Calculated properties

[one-shot HSE06 on r2SCAN+rVV10 orbitals and geometries] unsupported (001) nanosheet comprising 6 cationic layers of m-HfO2 (P21/c), 2×1 cell, bare, doped with 2 La for Hf and 1 O vacancy per 53 Å² cell, dopants in the second cation layer (remark: the same calculation in r2SCAN+rVV10 missed its lab check; the doped film is only metastable with the dopants in the middle): E_seg vs. slab center (negative favors segregation) = -0.388 eV per La